DFT results

According to harmonic transition-state theory on rev-vdW-DF2, the reaction Ru(PF3)5* → Ru(PF3)4* + PF3* on Ru(0001) precovered with 2.5 I per nm² (1.59 nm² cell) (remark: this method missed its lab check on clean surfaces' barriers; the layer has a lower arrangement that the search missed; the search may have missed a lower arrangement of the layer; the saddle is mainly another motion than the bond's breaking; may be too fast, as any rise to the separated fragments isn't counted; a reactant or product has no intact minimum; further bonds break past the saddle) has a log10 of the forward rate coefficient in s⁻¹ at 200 °C of 5.5, a log10 of the forward rate coefficient in s⁻¹ at 300 °C of 6.5, a log10 of the forward rate coefficient in s⁻¹ at 400 °C of 7.2 and a log10(reaction probability per collision from the gas) at 300 °C, site blocking by the layer ignored of -6.0.
At the harmonic transition-state theory on r²SCAN+rVV10//rev-vdW-DF2 level, the reaction Rh(C2H4)2(Cp)* + O* → Rh(C2H4)2* + cyclo[CH(O)CHCHCHCH]* on Rh(211) (remark: the same calculation in rev-vdW-DF2 missed its lab check on barriers; the barrier may be far too high, as the path may not begin at the reactant's lowest pose; only an estimate, as no saddle converged; the slab's lower magnetic state isn't used) shows a log10(k_f/s⁻¹) at 200 °C, per site at unit coverages of 5.0, a log10(k_f/s⁻¹) at 300 °C, per site at unit coverages of 6.5 and a log10(k_f/s⁻¹) at 400 °C, per site at unit coverages of 7.5.
According to harmonic transition-state theory on r²SCAN+rVV10//rev-vdW-DF2, the surface reaction Al(N(CH3)2)F2(ads) → AlF2(ads) + N(CH3)2(ads) on NiAl(110), Al/Ni-terminated (remark: the same calculation in rev-vdW-DF2 missed its lab check on barriers) has a log10 of the forward rate coefficient in s⁻¹ at 200 °C of 2.2, a log10 of the forward rate coefficient in s⁻¹ at 300 °C of 4.2, a log10 of the forward rate coefficient in s⁻¹ at 400 °C of 5.6, a lg(k_rev/s⁻¹) at 300 °C, site-normalised, unit coverages of 11.1 and a common logarithm of the reaction probability per molecule striking the surface from the gas at 300 °C of 0.0.
At the harmonic transition-state theory on optB88-vdW//rev-vdW-DF2 level, the decomposition of surface-bound CHCHCHCHCO to surface-bound CCHCHCHCO and hydrogen adatom on Co(0001) (remark: the same calculation in rev-vdW-DF2 missed its lab check on barriers) shows a log10 of the forward rate coefficient in s⁻¹ at 200 °C of 9.8, a log10 of the forward rate coefficient in s⁻¹ at 300 °C of 10.5, a log10 of the forward rate coefficient in s⁻¹ at 400 °C of 10.9 and a lg(k_rev/s⁻¹) at 300 °C, site-normalised, unit coverages of 8.8.
At the harmonic transition-state theory on r²SCAN+rVV10//rev-vdW-DF2 level, the reaction CH3C* → CH3* + C* on Si-terminated ZrSi2(021) (axes c < a < b) (remark: the same calculation in rev-vdW-DF2 missed its lab check on barriers) shows a log10 of the forward rate coefficient in s⁻¹ at 200 °C of -3.8, a log10 of the forward rate coefficient in s⁻¹ at 300 °C of -0.9, a log10 of the forward rate coefficient in s⁻¹ at 400 °C of 1.2 and a lg(k_rev/s⁻¹) at 300 °C, site-normalised, unit coverages of -6.2.
At the harmonic transition-state theory on RPBE//rev-vdW-DF2 level, the step in which adsorbed TiCl4 and adsorbed SiI3 react to give adsorbed TiCl3 and adsorbed SiClI3 on Si-terminated C54-TiSi2(111) (remark: further bonds break past the saddle) shows a log10(k_f/s⁻¹) at 200 °C, per site at unit coverages of 2.9, a log10(k_f/s⁻¹) at 300 °C, per site at unit coverages of 4.6, a log10(k_f/s⁻¹) at 400 °C, per site at unit coverages of 5.8 and a lg(k_rev/s⁻¹) at 300 °C, site-normalised, unit coverages of 7.0.
According to harmonic transition-state theory on RPBE//rev-vdW-DF2, the reaction Mo((CH3)3CN)2(N(CH3)2)2(NH3)* → Mo((CH3)3CN)2(N(CH3)2)2* + NH3* on Mo/N-terminated β-Mo2N(001) (remark: the program warned about an electronic state) has a log10 of the forward rate coefficient in s⁻¹ at 200 °C of 13.0, a log10 of the forward rate coefficient in s⁻¹ at 300 °C of 13.1, a log10 of the forward rate coefficient in s⁻¹ at 400 °C of 13.1 and a lg(k_rev/s⁻¹) at 300 °C, site-normalised, unit coverages of 0.9.
According to harmonic transition-state theory on r²SCAN+rVV10//rev-vdW-DF2, dissociation of adsorbed (CH3)3CNH into (CH3)3CN* and H* on Al-terminated Al3Ta(110) (remark: the same calculation in rev-vdW-DF2 missed its lab check on barriers) has a log10 of the forward rate coefficient in s⁻¹ at 200 °C of 1.3, a log10 of the forward rate coefficient in s⁻¹ at 300 °C of 3.5, a log10 of the forward rate coefficient in s⁻¹ at 400 °C of 4.9 and a lg(k_rev/s⁻¹) at 300 °C, site-normalised, unit coverages of 5.6.